Simulation summary

| Compound | Case | Functional | Remark | Result |
|---|---|---|---|---|
| amorphous form of InGaZnO$_{4}$ | 96 O atoms, quenched structure 5, no defects | r2SCAN with semicore states | such values missed their lab check; a learned potential made the glass | overall mean magnitude of the ¹⁷O NMR quadrupolar coupling C_Q 3.54 MHz; site-averaged magnitude of the ¹⁷O NMR quadrupolar coupling C_Q (43 sites with 3 metal atoms in the first coordination shell) 4.73 MHz; site-averaged magnitude of the ¹⁷O NMR quadrupolar coupling C_Q (53 sites with 4 metal atoms in the first coordination shell) 2.56 MHz |
| amorphous In-Ga-Zn-O (In:Ga:Zn = 4:1:1) | 102 O atoms, quenched structure 2, no defects | HSE06 on r2SCAN geometries | such values missed their lab check; a learned potential made the glass | overall mean magnitude of the ¹⁷O NMR quadrupolar coupling C_Q 3.55 MHz; site-averaged magnitude of the ¹⁷O NMR quadrupolar coupling C_Q (42 sites with 3 metal atoms in the first coordination shell) 4.99 MHz; site-averaged magnitude of the ¹⁷O NMR quadrupolar coupling C_Q (60 sites with 4 metal atoms in the first coordination shell) 2.55 MHz |
| amorphous In-Ga-Zn-O (In:Ga:Zn = 3:1:2) | 96 O atoms, quenched structure 5, no defects | r2SCAN meta-GGA | such values missed their lab check; a learned potential made the glass | overall mean magnitude of the ¹⁷O NMR quadrupolar coupling C_Q 3.49 MHz; site-averaged magnitude of the ¹⁷O NMR quadrupolar coupling C_Q (45 sites with 3 metal atoms in the first coordination shell) 4.71 MHz; site-averaged magnitude of the ¹⁷O NMR quadrupolar coupling C_Q (51 sites with 4 metal atoms in the first coordination shell) 2.41 MHz |
| amorphous In-Ga-Zn-O (In:Ga:Zn = 2:2:1) | 98 O atoms, quenched structure 6, no defects | r2SCAN with semicore states | such values missed their lab check; a learned potential made the glass | overall mean magnitude of the ¹⁷O NMR quadrupolar coupling C_Q 4.12 MHz; site-averaged magnitude of the ¹⁷O NMR quadrupolar coupling C_Q (60 sites with 3 metal atoms in the first coordination shell) 4.73 MHz; site-averaged magnitude of the ¹⁷O NMR quadrupolar coupling C_Q (38 sites with 4 metal atoms in the first coordination shell) 3.16 MHz |
| amorphous In-Ga-Zn-O (In:Ga:Zn = 5:1:6) | 90 O atoms, quenched structure 4, no defects | LAK on r2SCAN geometries | such values missed their lab check; a learned potential made the glass | overall mean magnitude of the ¹⁷O NMR quadrupolar coupling C_Q 2.86 MHz; site-averaged magnitude of the ¹⁷O NMR quadrupolar coupling C_Q (23 sites with 3 metal atoms in the first coordination shell) 4.14 MHz; site-averaged magnitude of the ¹⁷O NMR quadrupolar coupling C_Q (65 sites with 4 metal atoms in the first coordination shell) 2.45 MHz |